Computed values

When the band of the torsion of OH bonded to Si (the lower in wavenumber of 2 such; one mode per cell) at the reacting site after the step O-SiMe3* + SiH2(NEt2)2 → O-SiH2(NEt2)* + SiMe3(NEt2) (earlier: SiMe3(NMe2) binds at O-H and loses NMe2 as HNMe2) on α-cristobalite SiO2(101) slab bearing 4.9 single silanols (≡Si-OH) per square nanometer of surface (computational cell 1.6 nm² in area) is calculated with rev-vdW-DF2 (remark: such values missed their lab check in r2SCAN+rVV10; the product may have lower forms), the harmonic wavenumber is 871 cm-1. When a H–P defect pair (H_i–P_In) in InP (charge +1, C3v symmetry, local vibrational mode: the 8th highest of 9 found about its light atoms, in a phonon gap) is calculated with DFT (r2SCAN) (remark: its lab check passed, but had no case like this; further local modes may be missing), the harmonic wavenumber is 211 cm-1. When the band of the antisymmetric deformation of CH3 bonded to three Mo (mixed with the umbrella of CH3 bonded to three Mo; the lower in wavenumber of 2 such; one mode per cell) at the reacting site after the step OMe* → O* + CH3* (earlier: OMe is adsorbed alone) on pristine Mo(110) (computational cell 1.1 nm² in area) is calculated with r2SCAN+rVV10 (remark: such values missed their lab check in r2SCAN+rVV10; the product may have lower forms), the harmonic wavenumber is 1266 cm-1 and the harmonic wavenumber with D in place of H is 920 cm-1. When the band of the symmetric Al-Si stretch of Si bonded to three Al and two C (mixed with the motion of the slab's own bonds; one mode per cell) at the reacting site after the step SiMe3* → SiMe2* + Me* (earlier: SiMe3(NMe2) dissociates at its bond to NMe2) on pristine Al(111) (computational cell 1.1 nm² in area) is calculated with r2SCAN+rVV10 (remark: such values missed their lab check in r2SCAN+rVV10; the product may have lower forms), the harmonic wavenumber is 300 cm-1 and the harmonic wavenumber with D in place of H is 289 cm-1. When the band of the antisymmetric C-H stretch of CH3 bonded to C (2 modes per cell) at the reacting site after the step N-H* + Si(nPr)(OMe)3 → N-Si(nPr)(OMe)2* + MeOH on β-Si3N4(0001) with 6.0 NH2 and 6.0 NH per nm² (1.5 nm² cell) is calculated with rev-vdW-DF2 (remark: such values missed their lab check in r2SCAN+rVV10; the product may have lower forms), the harmonic wavenumber (intensity-weighted mean) is 2992 cm-1. We ran r2SCAN+rVV10 on the band of the bend of CH bonded to two C (the 6th highest in wavenumber of 9 such; one mode per cell) at the reacting site after the step O-H* + SiPh(OMe)3 → O-SiPh(OMe)2* + MeOH on hydroxylated α-Al2O3(0001) (15.3 bridging OH/nm²) (computational cell 1.4 nm² in area) (remark: such values missed their lab check in r2SCAN+rVV10; the product may have lower forms) and found that its harmonic wavenumber is 934 cm-1 and its harmonic wavenumber with D in place of H is 770 cm-1. We ran r2SCAN+rVV10 on the band of the bend of GeH bonded to three Si (2 modes per cell) at the reacting site after the step H2O(g) → OH* + H* (at neighbouring atoms of two dimers in one row (bare Ge and bare Ge)) on clean Si(001)-(2×1) surface (computational cell 2.4 nm² in area) (remark: the product may have lower forms) and found that its harmonic wavenumber (intensity-weighted mean) is 561 cm-1 and its harmonic wavenumber with D in place of H is 399 cm-1. We ran DFT (r2SCAN) on a Sc–B defect pair (Sc_Si–B_Si) in 4H-SiC (space group P63mc) (4H polytype, charge 0, C1 symmetry, local vibrational mode: the highest of 3, mainly a stretch of C-B) (remark: may lie within the host's longitudinal optical band) and found that its harmonic wavenumber is 974 cm-1 and its harmonic wavenumber (¹⁰B in place of ¹¹B at the defect's B) is 994 cm-1.